Simulation summary

Zr6GeSb [P-4] | DFT (r2SCAN) | E_f -0.58 eV per atom
KTi4As3O2 [P4/mmm] | DFT (r2SCAN) | D_calc 4.50 g/cm³ | E_compound − E_competing phases 41 meV/atom | atomisation energy per atom 5.07 eV per atom | electronic DOS g(E_F) 0.42 per eV per atom